Computed values

With r²SCAN+rVV10, we obtain for hexafluorobutadiene adsorbed on bare Ir(111) (undissociated, 0.98 molecules/nm²) a minimum C-Ir distance between adsorbate C and surface Ir of 2.07 Å, a maximum change in C–C bond length upon adsorption of 0.197 Å and a largest C-F bond length change, adsorbed minus free molecule of 0.085 Å.